DFT results

| formula | space group | case | theory | remark | calculated band gap [eV] |
|---|---|---|---|---|---|
| Co3Mn intermetallic | Pm-3m, No. 221 | +0.5% biaxial strain in the (001) plane | PBEsol | doubtful | 0.0 |
| GeSiN2O | Cc, No. 9 | Cc order with 43% unlike pairs | PBE+D3 | - | 3.8 |